DFT results

GGA-PBEsol run on LuMnRuSi2 (I-4m2) finished: stiffness matrix element C13 = 114.5 GPa, stiffness matrix element C33 = 266.5 GPa, stiffness matrix element C44 = 87.76 GPa, largest atomic spin magnetic moment = 2.426 μ_B, Poisson's ratio (Voigt–Reuss–Hill average) = 0.288, vL (polycrystal) = 5.645 km s⁻¹
r²SCAN run on AlB2-type VB2 (P6/mmm), La dopant on a vanadium site, 1 out of 8 finished: lattice parameter a = 3.035 Å, c-axis lattice parameter = 3.244 Å, average of the 12 shortest interatomic distances from the doping site = 2.516 Å, per-atom volume change ΔV/V0 = 11.29 %
PET-OMat-S (machine-learned potential) run on GaB3N2P2 (Cm), neutral Ga-on-P antisite defect (next to 3 B), relative to the pure elements, supercell of 32 atoms (remark: doubtful: it includes the strain energy of another functional's geometry) finished: energy of formation = 1.8 eV
HSE06 run on Sr2Pt5Ag5 (Pmmm) finished: electronic density of states near the Fermi level (within about 0.4 eV) = 0.273 states/eV per atom
SevenNet-0 (machine-learned potential) run on Y2CoSi2 (C2/m), (010) surface, 8.2 Å film finished: surface energy per unit area = 1.4 J/m^2
GGA-PBEsol run on HfNbMn2 (Fm-3m) finished: wavenumber of the lowest-lying optical phonon at the Brillouin zone centre (negative if imaginary) = 201.0 1/cm
PET-OMat-S (machine-learned potential) run on Ba4Au3 (R-3m), (10-11) facet, film thickness 9.4 Å finished: surface energy per unit area = 0.3 J/m^2
r²SCAN-L run on Na2ThP2 (P-3m1) finished: me* = 0.71 m₀
r²SCAN run on RhPd12Ag3 (P4/mmm), neutral Ag monovacancy (site 1 of 2), relative to the pure elements, supercell of 32 atoms finished: energy of formation = 1.6 eV
AM05 run on RuRhAlSi (F-43m), neutral Al-on-Si antisite defect, relative to the pure elements, supercell of 32 atoms (remark: doubtful: it includes the strain energy of another functional's geometry) finished: energy of formation = -0.7 eV
RS-DDH run on Cs3AgF4 (Immm), neutral Ag monovacancy, 32-atom supercell finished: calculated max. energy gap near EF = 3.306 eV, calculated energy gap between occupied and unoccupied states = 2.699 eV, net spin magnetization integrated over the cell = 1 μ_B, largest atomic spin magnetic moment = 0.614 μ_B
GGA-PBEsol run on CsRb3KNaAs2 (P3m1) finished: E_f = -0.3 eV/atom
r²SCAN run on CsAcS2 (R-3m), P dopant on a S site, 1 out of 14 finished: substitution energy = 3.5 eV
HISS run on double perovskite La2CoPtO6, (010) facet, film thickness 11.6 Å finished: E_vac − E_VBM = 6.2 eV
HSE06 run on Hf2Ru (P4/mmm), (110) facet, film thickness 9.1 Å finished: work function = 4.1 eV
GGA-PBEsol run on lautite (CuAsS) (Pnma), Br substituting for S, 1 in 8 finished: electronic density of states near the Fermi level (within about 0.4 eV) = 0.190 states/eV per atom
DSH run on Sr3V2O8 (R-3m), Ir dopant on a Sr site (10-fold site), 1 out of 6 (remark: doubtful: differences from other cells or methods may come from unequal k-meshes, smearings or other settings) finished: largest atomic spin magnetic moment = 2.117 μ_B
BEEF-vdW run on FeCo4Ni8 (C2/m), (100) surface, 11.7 Å film finished: magnetic moment = 1.1 μB per atom
HSE06 run on GaBP2 (P3m1) finished: E_f = -0.2 eV/atom
r²SCAN run on AcOCl (P4/nmm), (100) facet, film thickness 6.3 Å finished: electron affinity (EA) = 1.1 eV
r²SCAN+SOC run on β-Ti3Au (Pm-3n) finished: electronic density of states near the Fermi level (within about 0.4 eV) = 0.987 states/eV per atom
r²SCAN run on L12 CrPt3 (Pm-3m), Au dopant on a Cr site, Au doping level: 25% finished: electronic density of states near the Fermi level (within about 0.4 eV) = 1.113 states/eV per atom, spin polarisation in the vicinity of the Fermi level = 38.39 %, net spin magnetization integrated over the cell = 8.517 μ_B, largest atomic spin magnetic moment = 3.120 μ_B
r²SCAN+rVV10+SOC run on Nb2Mo3 (R-3m), neutral Nb monovacancy, Nb-rich environment, 35 atoms per supercell (remark: doubtful: it includes the strain energy of another functional's geometry) finished: energy of formation = 4.6 eV
vdW-DF2 run on Ru4Ir4Co (I4/mmm) (remark: doubtful: it includes the strain energy of another functional's geometry) finished: E_f = 0.2 eV/atom
HISS run on W2Si (Fddd), (010) facet, film thickness 6.3 Å finished: work function = 4.2 eV
r²SCAN+rVV10 run on Hf3NiSi3 (C2/m), Fe dopant on a Ni site, 1 out of 6 (remark: doubtful: it includes the strain energy of another functional's geometry) finished: substitution energy = 1.0 eV
SevenNet-0+D3(BJ) (machine-learned potential) run on BaSrAl4O8 (P1) finished: E_f = -3.1 eV/atom
r²SCAN run on FeRh2S4 (I41/amd), Cl substituting for S, 1 in 16 finished: electronic density of states near the Fermi level (within about 0.4 eV) = 0.579 states/eV per atom, spin polarisation in the vicinity of the Fermi level = -11.20 %, net spin magnetization integrated over the cell = 7.63 μ_B, largest atomic spin magnetic moment = 2.498 μ_B
HSE06 run on Sr5BiAs2 (Fmmm), Ni dopant on an As site, 1 out of 8 (remark: doubtful: the cells may be in different spin or electronic states, so their differences needn't come from the stated change) finished: substitution energy = 3.1 eV
PET-OMat-S (machine-learned potential) run on Sc10Ga3Sb3 (P-62m), neutral Sc monovacancy (next to 3 Ga, 3 Sb and 8 Sc), relative to the pure elements, supercell of 32 atoms finished: energy of formation = 1.8 eV
r²SCAN run on MoAl2 (Cmcm) finished: E_f = -0.3 eV/atom
r²SCAN run on Al5P2As2Sb (R3m), (11-20) facet, film thickness 6.0 Å finished: electron affinity (EA) = 5.0 eV